ordered InAs0.5P0.5 (P-4m2), +2% axial strain in the [001] direction by PBE -> volume 28.2 Å³ per atom